First-principles data

Task: estimate the r²SCAN+U result for LiVO2 (C2/m) (at 300 K).
Answer: frequency below which heat is carried (50%) 153 cm-1 and frequency below which heat is carried (90%) 357 cm-1

Q: What does r²SCAN give for sodium aurate (Cmcm) (at 300 kelvin)?
A: The frequency below which heat is carried (50%) is 77 cm-1 and the frequency below which heat is carried (90%) is 235 cm-1.

Task: estimate the r²SCAN result for BaLa2(Te3O8)(TeO3)2 (C2/c) (at 300 kelvin).
Answer: frequency below which heat is carried (50%) 32 cm-1 and frequency below which heat is carried (90%) 197 cm-1

Q: What does r²SCAN give for CaPdVO5 (P-1) (at 300 kelvin)?
A: The frequency below which heat is carried (50%) is 64 cm-1 and the frequency below which heat is carried (90%) is 314 cm-1.

Q: What does r²SCAN give for Ba3Al10TiO20 (C2/m) (at 300 kelvin)?
A: The frequency below which heat is carried (50%) is 53 cm-1 and the frequency below which heat is carried (90%) is 313 cm-1.

Task: estimate the r²SCAN result for ordered Al2CSe0.5S0.5 (I-4) (at 300 kelvin).
Answer: frequency below which heat is carried (50%) 92 cm-1 and frequency below which heat is carried (90%) 237 cm-1

Task: estimate the r²SCAN+rVV10 result for BaSr2S3 (Immm) (at 600 kelvin).
Answer: frequency below which heat is carried (50%) 49 cm-1 and frequency below which heat is carried (90%) 123 cm-1

Task: estimate the r²SCAN+U result for iron antimonate (Cmmm) (at 600 kelvin).
Answer: frequency below which heat is carried (50%) 109 cm-1 and frequency below which heat is carried (90%) 297 cm-1

Task: estimate the r²SCAN result for MgIn2SnO6 (R3) (at 300 K).
Answer: frequency below which heat is carried (50%) 61 cm-1 and frequency below which heat is carried (90%) 112 cm-1

Task: estimate the r²SCAN result for WPt2 (Immm) (at 600 kelvin).
Answer: frequency below which heat is carried (50%) 101 cm-1 and frequency below which heat is carried (90%) 139 cm-1

Q: What does r²SCAN give for calcium indium sulfide (Cccm) (at 300 kelvin)?
A: The frequency below which heat is carried (50%) is 48 cm-1 and the frequency below which heat is carried (90%) is 146 cm-1.

Q: What does r²SCAN+rVV10 give for magnesium selenide (P63/m) (at 300 kelvin)?
A: The frequency below which heat is carried (50%) is 37 cm-1 and the frequency below which heat is carried (90%) is 114 cm-1.

Task: estimate the r²SCAN+U+rVV10 result for CrBr3 (R-3) (at 600 K).
Answer: frequency below which heat is carried (50%) 44 cm-1 and frequency below which heat is carried (90%) 113 cm-1

Task: estimate the r²SCAN result for Nb3B4 (Immm) (at 600 kelvin).
Answer: frequency below which heat is carried (50%) 161 cm-1 and frequency below which heat is carried (90%) 224 cm-1

Q: What does r²SCAN+U give for LaCoTeO6 (P312) (at 300 kelvin)?
A: The frequency below which heat is carried (50%) is 78 cm-1 and the frequency below which heat is carried (90%) is 247 cm-1.

Task: estimate the r²SCAN+rVV10 result for YIn2AlS6 (C2/c) (at 300 K).
Answer: frequency below which heat is carried (50%) 31 cm-1 and frequency below which heat is carried (90%) 102 cm-1

Q: What does r²SCAN+U give for CrSnMoO6 (P42nm) (at 300 kelvin)?
A: The frequency below which heat is carried (50%) is 83 cm-1 and the frequency below which heat is carried (90%) is 204 cm-1.

Q: What does r²SCAN+rVV10 give for iron indium sulfide (I-42m) (at 600 kelvin)?
A: The frequency below which heat is carried (50%) is 39 cm-1 and the frequency below which heat is carried (90%) is 74 cm-1.

Task: estimate the r²SCAN+rVV10 result for SiAsSe (Pnna) (at 600 kelvin).
Answer: frequency below which heat is carried (50%) 40 cm-1 and frequency below which heat is carried (90%) 123 cm-1

Q: What does r²SCAN give for AgScSi2O6 (C2/c) (at 300 kelvin)?
A: The frequency below which heat is carried (50%) is 127 cm-1 and the frequency below which heat is carried (90%) is 463 cm-1.

Task: estimate the r²SCAN+U result for Sr2NiTeO6 (P21/c) (at 300 kelvin).
Answer: frequency below which heat is carried (50%) 65 cm-1 and frequency below which heat is carried (90%) 235 cm-1

Task: estimate the r²SCAN result for PbAc3Ga5O14 (P321) (at 300 kelvin).
Answer: frequency below which heat is carried (50%) 52 cm-1 and frequency below which heat is carried (90%) 274 cm-1

Q: What does r²SCAN give for Sr6TiO8 (Fm-3m) (at 300 kelvin)?
A: The frequency below which heat is carried (50%) is 55 cm-1 and the frequency below which heat is carried (90%) is 166 cm-1.

Task: estimate the r²SCAN+rVV10 result for MgHg2CdSe4 (I-42m) (at 300 K).
Answer: frequency below which heat is carried (50%) 42 cm-1 and frequency below which heat is carried (90%) 80 cm-1

Q: What does r²SCAN give for lutetium scandate (P63cm) (at 600 kelvin)?
A: The frequency below which heat is carried (50%) is 54 cm-1 and the frequency below which heat is carried (90%) is 227 cm-1.

Q: What does r²SCAN give for B6C (R-3m) (at 300 kelvin)?
A: The frequency below which heat is carried (50%) is 176 cm-1 and the frequency below which heat is carried (90%) is 357 cm-1.

Q: What does r²SCAN+rVV10 give for Al2Si4O10(O2) (P-1) (at 600 kelvin)?
A: The frequency below which heat is carried (50%) is 114 cm-1 and the frequency below which heat is carried (90%) is 325 cm-1.

Q: What does r²SCAN+rVV10 give for 2H epsilon-gallium selenide (at 300 kelvin)?
A: The frequency below which heat is carried (50%) is 51 cm-1 and the frequency below which heat is carried (90%) is 103 cm-1.

Task: estimate the r²SCAN+rVV10 result for Nb2NiSe2S4 (C2/m) (at 300 K).
Answer: frequency below which heat is carried (50%) 55 cm-1 and frequency below which heat is carried (90%) 159 cm-1

Q: What does r²SCAN+U+rVV10 give for beta-TiBr3 (P63/mcm) (at 600 K)?
A: The frequency below which heat is carried (50%) is 57 cm-1 and the frequency below which heat is carried (90%) is 221 cm-1.

Q: What does r²SCAN give for CdBeSe2 (I-42d) (at 300 K)?
A: The frequency below which heat is carried (50%) is 33 cm-1 and the frequency below which heat is carried (90%) is 103 cm-1.

Task: estimate the r²SCAN result for Sr3(BO3)As (P63/mmc) (at 300 kelvin).
Answer: frequency below which heat is carried (50%) 58 cm-1 and frequency below which heat is carried (90%) 162 cm-1